HZO (Pc), Au_Hf center, polar orthorhombic phase, Hf and Zr in alternate (001) planes, charge -2, spin 1/2, about C1 symmetry, nucleus: Zr with 7 O at 2.05 to 2.23 Å, 3.44 Å from the atom with the most spin
functional: DD-PBE0 on HSE06 geometries
local spin population from Voronoi analysis: 0.000 electrons

amorphous In-Ga-Zn-O (In:Ga:Zn = 5:1:6), Zn atom (with a share of the trapped electrons; neighbours O at 1.95, 1.97 and 2.12 Å; nearest metal Zn at 2.60 Å; 1.74 Å from the defect) at an O vacancy (charge 0; the missing O was bonded to 4 Zn; nearest metals Zn at 1.5 Å, Zn at 1.6 Å, Zn at 1.7 Å, Zn at 2.9 Å and Zn at 3.2 Å)
functional: LAK on r²SCAN geometries
remark: such values missed their lab check; a learned potential made the glass
⁶⁷Zn NQCC (C_Q): 19.6 MHz
quadrupole asymmetry parameter η: 0.24

amorphous Ta3N5, reaction Ta-N + HBr → Ta-Br + H-N of one molecule with one Ta-N bond, at one 2.12 Å bond picked as typical, with the attacked Ta bonded to 6 N, and the leaving N to 4 Ta at angles of 88°, 99° and 171° to the bond
functional: r²SCAN on r²SCAN+rVV10 geometries
remark: barely checked against measurements; a learned potential made the glass; other bonds change too; probably about 0.2 eV too low, to judge by coupled cluster on molecules; the search is unsure in glasses with a metal; leaves out any barrier to the bond's final parting
reaction barrier measured from the free molecule and the empty glass: 4.62 eV
transition-state energy above the molecule's lowest state beside the bond: 0.27 eV

AlN (wurtzite), O content 6.25% of anion sites, compensating cation vacancies 2.08% of cation sites, (0001) film at -3% biaxial strain, Al47N45O3 cell, uniform polarization reversal through the layered hexagonal structure
functional: HSE06 on r²SCAN+rVV10 geometries
calculated Eg (at the transition state): 5.1 eV

molybdenum disilicide (I4/mmm), chlorine diffusing interstitially, Cl kicks out Si and takes its lattice site en route
functional: r²SCAN+rVV10 on rescaled r²SCAN geometries
remark: not checked against measurements
migration barrier for 3D diffusion without ZPE correction: 1.61 eV
Em for 3D diffusion (incl. r2SCAN ZPE): 1.58 eV

HCO(ads) → CH(ads) + O(ads) on Al-terminated D023-ZrAl₃(110)
functional: RPBE//rev-vdW-DF2
remark: not checked against measurements
reaction energy at infinite separation of the adsorbed species: -1.85 eV

entrance-channel complex of the gas-phase RhF₆ + HCOOH → Rh(HCOO)F₅ + HF protolysis, on the quartet potential energy surface
functional: r²SCAN-D4//ωB97X-D3(BJ)
remark: not checked against measurements
enthalpy change from the free reactants at 298 K: -27.0 kJ/mol

indium zinc oxide (amorphous, 2 In per 1 Zn), O atom (neighbours In at 2.12 Å (which has 5 O), In at 2.18 Å (6 O), In at 2.22 Å (5 O), In at 2.23 Å (6 O); 2.38 Å from the defect) at an O vacancy (charge +2; the missing O was bonded to 3 In and 1 Zn; nearest metals Zn at 1.9 Å, In at 2.1 Å, In at 2.4 Å, In at 2.9 Å and In at 3.3 Å), 1 eV broadening, energies calibrated against the measured ZnO peak
functional: r²SCAN with a full core hole
remark: such values missed their lab check; a learned potential made the glass; includes a lasting rearrangement of the glass
O K-edge absorption onset at a cross section of 0.25 Mb: 531.53 eV
centre of gravity of the oxygen K-edge X-ray absorption spectrum over 528–548 eV: 538.20 eV
oxygen K-edge absorption peak energy (1st of 3 peaks): 533.4 eV
position of the 2nd of 3 oxygen K-edge absorption peaks: 535.7 eV
O K-edge XAS peak energy E_peak (3rd of 3): 538.4 eV

amorphous In-Ga-Zn-O (In:Ga:Zn = 3:2:1), In atom (with a share of the trapped electrons; neighbours O at 2.11, 2.18, 2.21 and 2.37 Å; nearest metal In at 2.88 Å; 5.15 Å from the defect) at interstitial H (charge -1; as a hydroxyl; nearest metals Zn at 2.4 Å, Zn at 2.6 Å, Ga at 2.7 Å, In at 2.7 Å and In at 3.0 Å)
functional: LAK on r²SCAN geometries
remark: such values missed their lab check, which had only other elements; a learned potential made the glass; metals trap two of the electrons, and in HSE06 such forms are almost never as stable as charge +1; includes a lasting rearrangement of the glass
C_Q(¹¹⁵In): 374 MHz
quadrupole asymmetry parameter η: 0.06

HfSiO4 (I41/amd), Si on Hf's site next to a vacancy of O, charge -1, spin 1/2, about C1 symmetry, nucleus: O with 1 Si at 1.61 Å and 1 Hf at 2.02 Å, 2.54 Å from the atom with the most spin
functional: HSE
smallest-magnitude principal value of the ¹⁷O hyperfine tensor: -16.8 MHz
¹⁷O HFC principal value Aii (second largest in magnitude): -16.9 MHz
largest-magnitude principal value of the ¹⁷O hyperfine tensor: -33.0 MHz
core correction A1c to the ¹⁷O Fermi-contact hyperfine coupling: 3.89 MHz

zincblende indium phosphide, C_P–P_In center, charge +1, C3v symmetry, atom: the defect's P, with 1 C and 3 P as neighbours
functional: r²SCAN
remark: further local modes may be missing
largest eigenvalue of the on-site force-constant matrix (all other atoms held fixed): 17.1 eV/Å²
second-largest eigenvalue of the single-atom Hessian (all other atoms frozen): 11.0 eV/Å²
smallest eigenvalue of the on-site force-constant matrix with all other atoms held fixed: 11.0 eV/Å²

reaction Al(acac)I* → AlI* + acac* on Al/Cu-terminated θ-CuAl2(101), acac: acetylacetonate
functional: r²SCAN+rVV10//rev-vdW-DF2
remark: the same calculation in rev-vdW-DF2 missed its lab check
energy barrier for the surface reaction from the adsorbed initial state: 1.27 eV

wurtzite aluminum nitride (P6₃mc), Au_Al center, spin-polarized, total moment 3 μB at charge state +1 and 2 μB at charge state 0
functional: r²SCAN
remark: such values missed their lab check
energy released on relaxing charge state +1 from the equilibrium geometry of charge state 0 to its own: 0.49 eV
Huang–Rhys factor on the q = +1 potential energy surface, starting from the q = 0 structure: 14
effective vibrational quantum ħΩ at charge +1 along the generalized coordinate Q between charge states +1 and 0: 24 meV
energy released on relaxing charge state 0 from the equilibrium geometry of charge state +1 to its own: 0.50 eV
Huang–Rhys factor on the q = 0 potential energy surface, starting from the q = +1 structure: 14
effective vibrational quantum ħΩ at charge 0 along the generalized coordinate Q between charge states +1 and 0: 25 meV

a single W adatom on Cu(111) with Mg in a quarter of its top layer
functional: r²SCAN+rVV10 in VASP
remark: not checked against measurements; functionals disagree on its spin; the added element's arrangement is assumed
ΔE_hop, easy direction: 0.866 eV

indium aluminum arsenide (In₃AlAs₄) (P-43m), Ir_Al center, ordered alloy
functional: HSE
ZPL for capture of a valence-band hole (initial charge state 0): 0.63 eV
dFC (hole capture, initial charge state 0): 0.15 eV
average phonon energy for hole capture in charge state 0: 20 meV
lower bound on the HR factor for hole capture at charge 0: 7.7
classical activation energy for non-radiative capture of a hole by the defect with charge 0: 0.38 eV
PL band maximum ħω_max for radiative capture of a VBM hole in charge state 0: 0.48 eV

indium gallium oxide (amorphous, 1 In per 2 Ga), O atom (neighbours Ga at 1.95 Å (which has 5 O), Ga at 1.99 Å (6 O), In at 2.13 Å (6 O), Ga at 2.34 Å (5 O); 2.4 Å from the defect) at interstitial H (charge -1; as H on metal; nearest metals Ga at 1.7 Å, Ga at 1.9 Å, In at 3.3 Å, Ga at 3.4 Å and Ga at 3.4 Å)
functional: r²SCAN ΔSCF
remark: not checked against measurements; a learned potential made the glass; usually not the lowest form at this charge; without the cell's charged background, about 0.2 eV higher per unit of positive charge
ΔBE(O 1s) relative to the O mean in the defect-free film: -0.89 eV